Simulation summary

formula  space group  case  theory  remark  result
zirconium disilicide  Cmcm, No. 63  0.2 at% Si above stoichiometry  r2SCAN + dilute-defect thermodynamics  this method missed its lab check on diffusion in compounds; a lower path may exist  effective activation energy for diffusion along b via the Si antisite-vacancy pair at 300 °C (formation + migration) 4.95 eV; effective activation energy for diffusion along b via the Zr antisite-vacancy pair at 300 °C (formation + migration) 9.11 eV; effective Arrhenius activation energy at 300 °C for interstitial diffusion of Zr along [010], defect formation included 11.68 eV
gaseous AlH2(OiPr)⁻  -  doublet, anion of: dihydrido(isopropoxo)aluminium  ωB97X-D3(BJ)  -  Hirshfeld charge of the aluminum atom -0.06 e; stockholder (Hirshfeld) charge on each H atom attached solely to the central Al -0.24 e; Hirshfeld partial charge of the isopropoxo ligand -0.46 e; spin population (Hirshfeld) of the aluminum atom 0.81; unpaired spin population on each terminal H of the central Al from Hirshfeld analysis 0.05; Hirshfeld fragment spin of the propan-2-olato ligand 0.09
aluminum  Fm-3m, No. 225  freestanding 1.38-nm-thick (111)-oriented thin film, 6 monolayers, 300 K, transport along [1-21]  r2SCAN  not checked against measurements  ballistic conductance per unit width G/W 25.7 G₀/nm; ballistic conductance normalised to cross-sectional area 1.44 ×10¹⁵ S/m²; ballistic conductance per unit area normalised by its bulk value 1.01; conductivity relative to bulk at the same constant relaxation time 0.842
the gas-phase reaction Co(EtCp)2 → Co(EtCp)(CH3) + cyclo[C(CH2)CHCHCHCH]  -  -  rev-vdW-DF2//PBE0-D3(BJ)  not checked against measurements; a ground state's spin is unsure  reaction enthalpy at 298 K 339.9 kJ mol⁻¹
parallel bilayer of HfS2 on ZrS2 in AbC CaB stacking  -  stacking listed bottom to top, anions in uppercase, layers strained to a common in-plane lattice constant  HSE06-D3(BJ) on r2SCAN+rVV10 geometries  not checked against measurements; sensitive to the layer spacing, which this method didn't relax  energy difference ΔE from the AbC AbC configuration 114.05 meV per unit cell
non-crystalline In–Ga–Zn oxide with [In]:[Ga]:[Zn] = 5:1:3  -  O atom (bonded to 3 In; 3.18 Å from the defect) at an O vacancy holding two H (charge +2; as one H on metal and a hydroxyl; the missing O was bonded to 3 In and 1 Zn; nearest metals In at 2.0 Å, In at 2.5 Å, In at 2.6 Å, Zn at 2.6 Å and In at 3.6 Å)  HSE06 on r2SCAN geometries  such values missed their lab check; a learned potential made the glass  NQCC C_Q for ¹⁷O 6.50 MHz
Pca2_1 Hf0.5Zr0.5O2:(Y,Gd) with 6.25% Y and 6.25% Gd on the cation sublattice and 3.12% charge-compensating V_O on the O sublattice  -  zero external stress, random alloy modelled by one Hf14Zr14Y2Gd2O62 SQS  HSE06  -  direction-averaged clamped-strain static permittivity 23.8; clamped static relative permittivity along a (long axis) 20.1; constant-strain static dielectric constant, b-axis component 23.9; static relative permittivity ε_r along the polar c-axis at constant strain 27.4
CCN(a) → CN(a) + C(a) on the iridium (211) surface  -  -  rev-vdW-DF2  not checked against measurements  reaction energy with each species adsorbed separately -0.61 eV
the reaction SiH3N(CH3)2* → N(CH3)2* + SiH3* on Ni-terminated δ-Ni2Si(100) (axes b < a < c)  -  -  rev-vdW-DF2  this method missed its lab check; it probably has a faster way to split  forward activation barrier from the adsorbed reactant 0.89 eV; transition-state level on the energy profile, with the gas-phase reactant as zero -1.37 eV
Ta(NH)Cl4* → Ta(HCl)NCl3* on the N-terminated ε-TaN(10-11) surface  -  -  rev-vdW-DF2  the barrier may be too low, as DFT didn't follow the whole path; the barrier may be far too high, as the path may not begin at the reactant's lowest pose  TS N···H distance (bond cleavage) 2.74 Å; length of the forming Cl-H bond in the transition state 1.30 Å; imaginary frequency of the transition state (magnitude, rigid slab) 68 cm^-1; transition-state net Bader charge of the adsorbate -1.08 e; zero-point energy correction to the forward activation energy -0.09 eV
dissociation of an isolated GeH3F molecule into GeH3 and F⁻ upon capture of a free electron  -  -  r2SCAN-D4//ωB97X-D3(BJ)  not checked against measurements  0 K thermochemical threshold energy 1.97 eV
alpha-quartz silica  P3221, No. 154  complex of P replacing Si and a native O interstitial, charge 0, spin 1/2, about C2 symmetry, nucleus: Si with 4 O at 1.60 to 1.64 Å, 4.04 Å from the atom with the most spin, mean of 2 alike  HSE06  -  Voronoi atomic spin population ρ 0.000 electrons